Simulation summary

MoO3 (P6/mmm) by DFT-PBE => bulk modulus B 161 GPa
rhombohedral Zr$_2$MoRh$_3$ (R-3m), neutral V$_{Rh}$ center, 24-atom cell by DFT-PBE => density of states N(E) averaged over approximately E$_F$ ± 0.4 eV 1.005 states/eV per atom